[DFT-r2SCAN] AuAg₃₂Li₈F₃₉ in P4: magnetic moment per atom = 0.00 μB per atom
[DFT-r2SCAN] B5C6N5 in Cc: magnetic moment per atom = 0.00 μB per atom